{"compound": "monoclinic HfO2(001) between Ti3AlC(001) electrodes", "system": "Ti vacancy (in the electrode's outer plane; nearest its centre are C at 2.1 Å, Al at 2.4 Å and Al at 2.6 Å) in a stack", "method": "PBEsol on r2SCAN geometries", "remark": "atoms' shifts narrowly missed their lab check; one small model of the interface; atoms move off their sites; the stack's own moments are left out", "initial-state C 1s BE with the defect minus that without it, for one atom 2.1 Å from the defect center [eV]": -0.15, "initial-state Al 2p BE with the defect minus that without it, for one atom 2.4 Å from the defect center [eV]": 0.31, "initial-state Al 2p BE with the defect minus that without it, for one atom 2.6 Å from the defect center [eV]": 0.02, "initial-state O 1s BE with the defect minus that without it, for one atom 2.7 Å from the defect center [eV]": 0.14, "initial-state Al 2p BE with the defect minus that without it, for one atom 2.7 Å from the defect center [eV]": 0.53, "mean initial-state Ti 2p core-level shift (CLS) in binding energy due to the defect for 3 atoms at 2.9 Å from its centre [eV]": -0.05}